DFT results

CH3CH(ads) → CH3(ads) + CH(ads) on PtSi(011) with Si termination, axes b < a < c was studied in rev-vdW-DF2 (remark: not checked against measurements; the surface itself rearranges), where its ΔrE for separately adsorbed species equals -0.01 eV.

Within scalar-relativistic LDA, an isolated pair of neutral N and Ir atoms (lowest electronic state found, relative to the separate atoms) (remark: not checked against measurements; lacks spin-orbit coupling, which matters here) is found to have an E_int at R = 1.4 Å of -6.289 eV and an E_int at R = 1.5 Å of -7.773 eV.

Within r2SCAN+rVV10//rev-vdW-DF2, the reaction SiCH3* + H* → CH4* + Si* on Ru(0001) (remark: not checked against measurements) is found to have a ΔrE for separately adsorbed species of 0.94 eV.

tungsten cluster (3 atoms) on SiO2 (α-cristobalite, (101) surface, 4.9 Si-CH3 per nm²) was studied in r2SCAN+rVV10 (remark: this method missed its lab check; reactions weren't searched for, so a lower one may exist), where its energy of the surface-bond-breaking configuration relative to the lowest-energy intact configuration equals -1.30 eV.

Within r2SCAN+rVV10//rev-vdW-DF2, SiF(CH3)2* dissociation into SiFCH3* and CH3* on W(110) (remark: the same calculation in rev-vdW-DF2 missed its lab check) is found to have an activation barrier relative to the adsorbed reactant of 0.51 eV.

A free-standing 0.75 nm thick (100) film of RuAl (Pm-3m) (5 atomic layers, both faces Al-terminated, with 5.6 F atoms/nm² adsorbed in an ordered layer on the top face) was studied in r2SCAN meta-GGA, where its relaxed d_1,2 (top layer = 1) equals 1.355 Å, its relaxed d_2,3 (top layer = 1) equals 1.519 Å and its relaxed d_3,4 (top layer = 1) equals 1.577 Å.

gaseous Ta(NtBu)(NEtMe)2⁻ (anion of: (tert-butylimido)bis(ethylmethylamido)tantalum) was studied in ωB97M-V//ωB97X-D3(BJ), where its spin multiplicity of the ground state equals 1.

Within r2SCAN with HSE06 band edges, cerium on the titanium site (Ce_{Ti}) in anatase (titanium dioxide) (in the growth that favours it most, with chemical potentials relative to the elements of -8.97 eV for Ce and -7.8 eV for Ti) (remark: not checked against measurements) is found to have a formation energy in the +3 charge state with the Fermi level at the valence band maximum of -0.33 eV, a formation energy in the +2 charge state with the Fermi level at the valence band maximum of 0.33 eV, a formation energy in the +1 charge state with the Fermi level at the valence band maximum of 1.24 eV, a formation energy in the 0 charge state with the Fermi level at the valence band maximum of 1.98 eV and an energy of defect formation with the Fermi level at the gap centre of 1.98 eV.

6-atom Pd nanocluster on adsorbate-free beta-Mo2N(001) (lowest form found, unreacted with the surface) was studied in RPBE (remark: the same calculation in r2SCAN+rVV10 missed its lab check; this method wrongly makes the bulk metal magnetic), where its formation energy per atom relative to the bulk metal equals -0.07 eV.

Within r2SCAN meta-GGA, a Ga atom (bonded to 4 O; to 5 O without the defect; 2.31 Å from the defect) at an O vacancy (charge 0; the missing O was bonded to 2 Ga and 3 Zn; nearest metals Zn at 1.7 Å, Ga at 1.7 Å, Ga at 2.3 Å, Zn at 2.4 Å and Zn at 2.5 Å) in low-density a-InGaZnO4 model with ρ = 5.53 g·cm⁻³ (remark: not checked against measurements; a learned potential made the glass; with the core hole its sign may differ) is found to have a Ga 1s binding energy shift without final-state effects, relative to the Ga average in the defect-free film of 0.34 eV and an initial-state ΔBE(Ga 1s) vs. the same atom without the defect of 0.32 eV.

the gas-phase dissociative electron attachment e⁻ + TaCl5(NHMe2) → TaCl4(NHMe2) + Cl⁻ was studied in B2GP-PLYP-D3(BJ)//ωB97X-D3(BJ) (remark: not checked against measurements), where its thermochemical threshold at 0 K equals 0.28 eV.

*SiH2I2 → *SiH2I + *I on the Co/Si-terminated CoSi(100) facet was studied in rev-vdW-DF2 (remark: not checked against measurements; an adsorbate has partly split), where its ΔrE for separately adsorbed species equals -0.47 eV.

CCCH(O)O/Mo(321) was studied in rev-vdW-DF2, where its net Bader charge of the adsorbate equals -2.54 e, its ΔΦ upon adsorption (1 adsorbate per 1.11 nm²) equals -0.03 eV and its highest harmonic vibrational frequency of the adsorbate equals 2932 cm-1.

the aqueous complexation reaction [Al(H2O)6]³⁺ + NCS⁻ = [Al(NCS)(H2O)5]²⁺ + H2O (ligand, in any protonation state: thiocyanate) was studied in DLPNO-CCSD(T)/CBS//B3LYP-D4 plus ωB97M-V/SMD solvation with no outer waters (remark: the same calculation in ωB97M-V/SMD missed its lab check; the method's mean absolute error on like measurements is 9.5 log units), where its decadic logarithm of the complexation constant at 25 °C equals 6.6.

Within LAK on r2SCAN geometries, an H atom (neighbours Zn at 1.76 Å (which has 4 O), Zn at 1.83 Å (4 O); nearest O at 2.39 and 2.43 Å) with the most spin in its sphere at interstitial H (charge 0; as H on metal; nearest metals Zn at 1.8 Å, Zn at 1.8 Å, In at 2.9 Å, In at 3.0 Å and Zn at 3.2 Å) in non-crystalline In-Zn oxide of metal composition In:Zn = 1:1 (remark: a learned potential made the glass; the structure isn't a minimum in HSE06; this form is never the stable one in HSE06) is found to have a s contribution to the local spin moment in the PAW sphere of 0.189 electrons.

the Rh(111)/Mo(110)/Rh(111) heterostructure (fcc/bcc/fcc, 4 atomic planes of Mo) (listed from the bottom up, matched at 6:5:6 surface cells, strained by up to 3%, each crystal's close-packed rows turned from the last one's by 19° then 19°, the two leads twinned) was studied in RPBE (remark: the same calculation in r2SCAN missed its lab check; an idealized interface; a lower structure may exist), where its work of adhesion between the Mo and the upper Rh equals 4.10 J/m².